## diamond (Fd-3m) with In on 3.12% of the C sites (5.5×10²¹ cm⁻³), periodic array of neutral dopants, at the undoped r2SCAN lattice
DFT-r2SCAN results
remark: not checked against measurements
computed strain-induced band-gap shift (dopant lattice strain only): -0.213 eV